[r2SCAN+SOC] tetragonal Ca2InGaN2 (P4mm, tetragonal), at 3 GPa: near-Fermi-level density of states (DOS, window half-width ≈ 0.2 eV) = 0.129 states/eV per atom